DFT results

According to r²SCAN+rVV10, Fm-3m Au(100) on top of P42/mnm CoF2(110) has a shortest distance across of 2.47 Å and an interface dipole of -0.525 eV. At the r²SCAN+rVV10 level, Fm-3m Cu(111) on P212121 BeO2H2(101) shows a shortest distance across of 2.03 Å and an interface dipole of 1.53 eV. According to r²SCAN+rVV10, Pm-3m NbRh3(110) on top of Ia-3 Y2O3(110) has a shortest distance across of 1.96 Å and an interface dipole of 2.25 eV. According to r²SCAN+rVV10, P63/mmc Ti(0001) on top of P63/mmc Al5C3N(0001) has a shortest distance across of 2.26 Å and an interface dipole of 1.42 eV.